First-principles data

| crystal | system | theory | remark | adsorption energy, defined as E(adsorbate/surface) − E(surface) − E(free adsorbate) [eV] |
|---|---|---|---|---|
| C2H6/Si(100)-(2×1)-H (one H bonded to each dimer atom) | coverage 0.85 per nm², intact | rev-vdW-DF2//r2SCAN+rVV10 | not checked against measurements | -0.18 |
| EtCOOH adsorbed on amorphous SiO2 with 2.1 OSiMe3 and 2.1 OH per nm² | coverage 0.69 per nm², intact | r2SCAN+rVV10 | not checked against measurements; distant slab atoms move, so it may depend on the cell's size; one small patch, and a learned potential made the glass; the surface is metastable, as it has a lower form; at best metastable, as a reacted form is lower in r2SCAN+rVV10 | -0.80 |
| HfI4 adsorbed on the fluorinated α-Al2O3(0001) surface with a bridging F density of 15.3 nm⁻² | coverage 0.73 per nm², intact | rev-vdW-DF2//r2SCAN+rVV10 | not checked against measurements | -0.41 |